Calculated properties

formula	space group	theory	remark	mixing energy relative to W and Au in the Im-3m structure [meV atom⁻¹]
Au3W	Fm-3m, #225	PET-OMat-S (machine-learned potential)	doubtful: the cell and its end members may not have kept one structure	507.7